Simulation summary

transition state of the gas-phase oxidative addition Rh(MeCp) + HI → RhH(MeCp)I, triplet channel by ωB97X-D3(BJ) => distance between the I and H atoms of the bond being broken 1.63 Å, Mayer bond order of the scissile iodine–hydrogen bond 0.90, interatomic distance R(Rh-I) of the incipient bond 2.66 Å, forming-bond Rh-I Mayer BO 0.52, interatomic distance R(Rh-H) of the incipient bond 2.56 Å, forming-bond Rh-H Mayer BO 0.06
the gas-phase oxidative addition Mo(CH2CHCH2)Cp(CO) + HI → MoH(CH2CHCH2)CpI(CO) by ωB97X-D3(BJ) => I–H distance in the product (broken bond) 2.78 Å, MBO of the broken I–H bond in the product 0.00, new Mo–I bond length in the product 2.81 Å, Mayer's bond order for the new molybdenum-iodine bond in the reaction product 0.87, new Mo–H bond length in the product 1.68 Å, Mayer's bond order for the new molybdenum-hydrogen bond in the reaction product 0.87
reactant complex (RC) of the oxidative addition RhCl(PF3)(g) + HI(g) → RhHClI(PF3)(g), triplet electronic state by ωB97X-D3(BJ) => length of the I–H bond that is cleaved in the reaction 1.61 Å, MBO(I–H) for the bond broken during the reaction 0.95, Rh–I distance (bond formed in the reaction) 2.77 Å, Rh-I Mayer bond order (bond formed by the reaction) 0.47, Rh–H distance (bond formed in the reaction) 3.14 Å, Rh-H Mayer bond order (bond formed by the reaction) 0.00